Computed values

hexagonal diamond Si by optB86b-vdW → total energy with respect to the I-43m structure -105.2 meV/atom